DFT results

Crystal	Space group	Theory	Maximum longitudinal piezoelectric coefficient e33* [C/m2]	Highest longitudinal piezoelectric charge constant d [pC/N]	Maximum shear piezoelectric coefficient d [pC/N]	Hydrostatic d coefficient magnitude [pC/N]	Maximum longitudinal g coefficient [mV m/N]	max. thickness-mode k² [%]
BaTeF6	Fdd2, #43	r²SCAN	0.75	18.4	15.9	15.2	228	15.7